At the LAK on r²SCAN geometries level, an O atom (bonded to 1 Ga and 2 Zn; 2.68 Å from the defect) at an O vacancy holding two H (charge 0; as two H on metals; the missing O was bonded to 1 Ga and 2 Zn; nearest metals Zn at 1.5 Å, Zn at 2.7 Å, Zn at 2.8 Å, Zn at 3.5 Å and Ga at 3.5 Å) in amorphous InGaZnO4 (remark: such values missed their lab check; a learned potential made the glass; the structure isn't a minimum in HSE06; includes a lasting rearrangement of the glass) shows a ¹⁷O C_Q of -3.79 MHz.